First-principles data

1. Sr2NiNbO6 (space group I4/m): r2SCAN (remark: the magnetic order is undecided) magnetic moment per atom 0.00 Bohr magnetons per atom
2. Rb$_2$SiAs$_2$ (space group Ibam): r2SCAN magnetic moment per atom 0.00 Bohr magnetons per atom
3. Mn$_3$FeGe$_2$ (space group Amm2): r2SCAN magnetic moment per atom 0.00 Bohr magnetons per atom
4. Zn3Al2Te6 (space group R3): r2SCAN magnetic moment per atom 0.00 Bohr magnetons per atom
5. strontium zinc oxide (space group P3$_1$21): r2SCAN magnetic moment per atom 0.00 Bohr magnetons per atom
6. HfTaAl$_6$ (space group P4/mmm): r2SCAN magnetic moment per atom 0.00 Bohr magnetons per atom
7. M-fergusonite lutetium niobate: r2SCAN magnetic moment per atom 0.00 Bohr magnetons per atom
8. LiCu$_4$ (space group I4/m): r2SCAN magnetic moment per atom 0.00 Bohr magnetons per atom